harmonic transition-state theory on RPBE//rev-vdW-DF2 run on SiHCl3(ads) → SiHCl2(ads) + Cl(ads) on Mo3Si(110) (Si termination, Si precoverage 8.9 nm⁻²), cell cross-section 1.35 nm^2 finished: log10 of the reverse rate constant in s⁻¹ at 300 °C, per site at unit coverages = -2.5, reactive sticking coefficient at 300 °C (log10) = -14.0